According to PBEsol, Cr₂Cu₄Al₅In₃ (space group C2, no. 5) has a formation energy per atom of 0.08 eV/atom.